First-principles data

| crystal | method | remark | valence offset (film less substrate) [eV] | conduction offset (film less substrate) [eV] | lab value |
|---|---|---|---|---|---|
| tetragonal BaWO₄(001)/cubic Si(100) | r2SCAN+rVV10 with HSE06 band edges | - | -4.52 | 0.580 | - |
| NaCl-type NdN(100)/tetragonal WO₃(001) | r2SCAN+rVV10 with HSE06 band edges | 4f levels left out | 1.89 | 0.723 | - |
| tetragonal Bi₂O₂Se(103)/cubic Ge(110) | r2SCAN+rVV10 with HSE06 band edges | - | -1.43 | -1.16 | - |
| tetragonal ZnCN₂(100)/tetragonal GeO₂(101) | r2SCAN+rVV10 with HSE06 band edges | - | 0.197 | 1.37 | - |
| tetragonal LaCuOSe(100)/hexagonal MoSe₂(0001) | r2SCAN+rVV10 with HSE06 band edges | - | 0.664 | 1.89 | - |
| cubic Sc₂O₃(100)/B1 MgO(100) | r2SCAN+rVV10 with HSE06 band edges | - | 0.0170 | -0.990 | - |
| orthorhombic Si₂N₂O(010)/orthorhombic AlTaO₄(010) | r2SCAN+rVV10 with HSE06 band edges | - | 1.49 | 3.16 | - |
| tetragonal ThOS(001)/cubic GaP(100) | r2SCAN+rVV10 with HSE06 band edges | - | -1.53 | -1.89 | - |
| tetragonal Sr₂TiO₄(001)/tetragonal Ba₂ZrO₄(001) | r2SCAN+rVV10 with HSE06 band edges | - | 0.108 | -0.967 | - |
| Cmcm SnSe(010) on P-3m1 Ge2Sb2Te5(0001) | r2SCAN+rVV10 with HSE06 band edges | - | 0.154 | 0.311 | - |
| cubic RbHgF₃(100)/rhombohedral GaBO₃(101̄4) | r2SCAN+rVV10 with HSE06 band edges | - | 0.483 | -3.60 | - |
| tetragonal Hg₂GeSe₄(001)/cubic SiGe(110) | r2SCAN+rVV10 with HSE06 band edges | - | -1.16 | -1.05 | - |
| Pca21 ZrO2(110) on F-43m SiC(110) | r2SCAN+rVV10 with HSE06 band edges | - | -2.21 | 1.07 | the interface of ZrO2 with SiC (4H): conduction band offset = 1.6 eV (ZrO2's edge is the higher) |
| P-3m1 BaMg2Bi2(0001) on P4/mmm K2PdCl4(100) | r2SCAN+rVV10 with HSE06 band edges | - | 2.75 | 0.268 | - |
| zircon-type ZrSiO₄(100)/benitoite-type BaTiSi₃O₉(0001) | r2SCAN+rVV10 with HSE06 band edges | - | -1.06 | 0.364 | - |
| I41/amd TiO2(101) on R-3m GeSb2Te4(0001) | r2SCAN+rVV10 with HSE06 band edges | - | -3.63 | -0.262 | - |
| triclinic In₄Sn₃O₁₂(001)/tetragonal CuGaS₂(110) | r2SCAN+rVV10 with HSE06 band edges | - | -2.39 | -1.79 | - |
| hexagonal YCuO₂(112̄0)/hexagonal GaN(0001)A | r2SCAN+rVV10 with HSE06 band edges | - | 0.785 | 1.51 | - |
| rhombohedral Bi₂GeTe₄(0001)/trigonal Si₃N₄(101̄0) | r2SCAN+rVV10 with HSE06 band edges | - | 1.38 | -4.42 | - |
| cubic RbI(110)/TiO₂(110) [P4₂/mnm] | r2SCAN+rVV10 with HSE06 band edges | - | 1.75 | 2.98 | - |
| monoclinic TiS₃(001)/yellow TlI(010) | r2SCAN+rVV10 with HSE06 band edges | - | -0.611 | -1.77 | - |
| Fm-3m RbH(100) on Pm-3m SrTiO3(100) | r2SCAN+rVV10 with HSE06 band edges | - | 0.248 | 0.814 | - |
| orthorhombic Rh₂S₃(100)/tetragonal PrSF(001) | r2SCAN+rVV10 with HSE06 band edges | 4f levels left out | 1.58 | 0.646 | - |
| trigonal BaMg₂As₂(0001)/hexagonal PrBr₃(101̄0) | r2SCAN+rVV10 with HSE06 band edges | 4f levels left out | 2.99 | 0.253 | - |